{"formula": "fluorinated m-HfO2(-111) (18.3 F/nm²)", "case": "one impact of a neutral 25 eV Xe atom, straight down the normal, aimed 1.14 Å off the F atom sitting 1.0 Å above the top and 1.30 Å off the Hf atom sitting 0.5 Å below the top, slab at 0 K, at the point of strongest force on the projectile", "xc": "r2SCAN+rVV10 on r2SCAN geometries", "remark": "not checked against measurements; one trajectory, not a mean", "system potential energy measured from that of the unperturbed target and the free projectile [eV]": 11.53}
{"formula": "bare Ge(100) p(2x2) slab with tilted dimers", "case": "one impact of a neutral 15 eV Ar atom, at normal incidence, aiming point 0.1 Å from the highest Ge atom, line of incidence 0.10 Å from surface Ge and 1.87 Å from Ge at a depth of 1.6 Å, substrate at 0 K, when the force on the projectile peaks", "xc": "PBEsol on r2SCAN geometries", "remark": "not checked against measurements; one trajectory, not a mean", "system potential energy measured from that of the unperturbed target and the free projectile [eV]": 8.87}
{"formula": "GaN(0001) with θ(Cl) = 3/4 ML, 1 ML being one per top Ga", "case": "one impact of a neutral 35 eV Ar atom, straight down the normal, aimed 1.42 Å off the Cl atom sitting 1.8 Å above the top and 0.16 Å off the Ga atom sitting 0.1 Å below the top, slab at 0 K, at the point of strongest force on the projectile", "xc": "PBEsol on r2SCAN geometries", "remark": "not checked against measurements; one trajectory, not a mean", "system potential energy measured from that of the unperturbed target and the free projectile [eV]": 13.48}
{"formula": "chlorine-terminated Si0.5Ge0.5 (100) in the 2×1 reconstruction with singly capped dimer atoms", "case": "one impact of a neutral 50 eV Ar atom, incident at 55° from the normal, on a line that passes 1.64 Å from Cl 2.0 Å above the top and 1.44 Å from Cl 1.9 Å above the top, slab at 0 K, at the moment of the greatest force on the projectile", "xc": "PBEsol on r2SCAN geometries", "remark": "not checked against measurements; one trajectory, not a mean", "system potential energy measured from that of the unperturbed target and the free projectile [eV]": 11.36}
{"formula": "amorphous SiO2 with 4.1 Si-CH3 per nm²", "case": "one impact of a neutral 15 eV Ar atom, incident along the normal, on a line that passes 0.98 Å from H 1.2 Å above the top and 1.54 Å from H 1.4 Å above the top, slab at 0 K, at the moment of the greatest force on the projectile", "xc": "PBEsol on r2SCAN geometries", "remark": "not checked against measurements; one trajectory, not a mean; a learned potential made the glass", "system potential energy measured from that of the unperturbed target and the free projectile [eV]": 5.06}
{"formula": "Ru(0001) without adsorbates", "case": "one impact of a neutral 25 eV H atom, at normal incidence, lateral offsets 0.77 Å from Ru at the top and 1.30 Å from Ru 2.0 Å down from the top, surface at 0 K, at F_max on the projectile", "xc": "r2SCAN+rVV10 on r2SCAN geometries", "remark": "not checked against measurements; one trajectory, not a mean; leaves out the loss to the electrons, which may be larger", "system potential energy measured from that of the unperturbed target and the free projectile [eV]": 18.37}